DFT results

According to DFT-PBEsol, C54 Al2Ru (uniaxial strain ∥ [010]: +1.5%, transverse dimensions constant) has an energy difference ΔE with respect to the unstrained lattice of 2.985 meV atom⁻¹ and an axial stress under uniaxial loading (tensile positive) of 4.717 GPa.

At the hybrid DFT (HSE06) level, YSi2 in P6/mmm shows a lowest optical phonon frequency at Γ (imaginary shown as negative) of 119.8 cm-1.

According to RPA@r2SCAN, Ti2NbC in C2/m has a formation energy of -0.43 eV/atom.

According to hybrid DFT (HSE06), rhombohedral Zn3AuAl2 in #166 has a density of electronic states g(E) within roughly 0.2 eV on either side of the Fermi level of 0.283 states/eV per atom.

At the hybrid DFT (HSE06) level, trigonal Zn5CdS4Se2 in #156 shows a bulk modulus K of 67 GPa.

At the DFT (r2SCAN) level, rhombohedral ZnMg4Se5 in #160 (uniaxial strain ∥ [1-100]: +3%, transverse dimensions constant) shows an energy difference ΔE with respect to the unstrained lattice of 5.815 meV atom⁻¹ and an axial stress under uniaxial loading (tensile positive) of 2.393 GPa.

At the DFT-PBEsol level, tetragonal AlAgSiSe4 in #82 (+1% [001] uniaxial strain) shows an atomic volume of 23.8 Å³/atom.

At the hybrid DFT (HSE06) level, rhombohedral Al2GaIn2N5 in #160 shows a calculated band gap of 1.94 eV.

At the DFT-PBEsol level, hexagonal ZrS in #189 shows a density of electronic states g(E) within roughly 0.2 eV on either side of the Fermi level of 0.332 states/eV per atom.

At the r2SCAN+SOC level, Li2PtS2 in Cmc21 shows an average electron effective mass of 0.64 m₀.

At the DFT (r2SCAN) level, tetragonal PbLi2GeS4 in #121 shows a formation energy of -0.97 eV/atom.

According to DFT-PBEsol, trigonal Sn3Pb3S4Se2 in #156 (-1% [0001] uniaxial strain) (remark: without LO-TO splitting) has a highest optical phonon frequency at Γ of 231 cm-1.

When unstrained ZnGeN2 (orthorhombic, Pna21) is measured, the band gap is 3.3 eV (direct). According to hybrid DFT (HSE06), orthorhombic ZnGeN2 in #33 (+0.75% biaxial strain parallel to (001)) has a calculated smallest valence-to-conduction band gap at the same k-point of 3.247 eV.

At the vdW-DF-C09 level, rhombohedral Si3Te4 in #166 (remark: doubtful: it includes the strain energy of another functional's geometry) shows a formation energy of 0.03 eV/atom.

According to DFT (r2SCAN), orthorhombic CuAuAgSbSe4 in #16 (with the lattice vectors of AgAuCuSbTe4) (remark: without LO-TO splitting) has a highest optical phonon frequency at Γ of 188 cm-1.

According to RPA@r2SCAN, cubic ZnPtTaLi in #216 has a formation energy of -0.46 eV/atom.

According to DFT (r2SCAN), NiPtF6 in R-3 (+0.75% biaxial strain in the (10-10) plane) has a calculated band gap of 2.17 eV.

According to rev-vdW-DF2, TaRh in P4/mmm has a density of electronic states g(E) within roughly 0.4 eV on either side of the Fermi level of 0.784 states/eV per atom.

In the lab, SnO (P4/nmm) shows a = 3.796 Å (litharge type (B10)) and a density of 6.45 g/cm³ (tetragonal, 298 K). According to r2SCAN+D3(BJ), α-SnO in P4/nmm has a lattice parameter a of 3.795 Å, a lattice constant c of 4.784 Å, a mass density of 6.494 g/cm3, a nearest-neighbor distance averaged over all atoms of 2.217 Å, a minimum first-shell coordination distance d_min of O of 2.217 Å and a distance from oxygen to the furthest atom in its first coordination sphere of 2.217 Å.

According to DFT (r2SCAN), rhombohedral CrPbF6 in #148 (with the lattice vectors of PbMoF6) (remark: doubtful: it relaxed to a cell whose proportions differ from the given one's by over 8%) has a net magnetic moment μ of 0.25 μB per atom.

According to DFT-PBEsol, tetragonal NaK3O2 in #115 has an atomic volume of 19.7 Å³/atom.

According to BLYP, ScPtPdZn in I-4m2 has a formation energy of -0.92 eV/atom.

According to optPBE-vdW, Y3RhIn2Al3 in P-62m (remark: doubtful) has a density of electronic states g(E) within roughly 0.2 eV on either side of the Fermi level of 0.421 states/eV per atom.

At the Hartree-Fock level, tetragonal Mn2La2O3Te2 in #139 (-2.4% biaxial strain parallel to (100)) shows a lowest optical phonon frequency at Γ (imaginary shown as negative) of 48.67 cm-1.